Within GGA-PBEsol, AlCu (space group P4/mmm) (remark: doubtful: the cell and its end members may not have kept one structure) is found to have an energy of mixing from Cu and Al in the Fm-3m structure of -161.3 meV/atom.